DFT results

DFT-PBEsol gives Ba2SnTiO6 in P4/mmm a calculated direct band gap of 2.085 eV.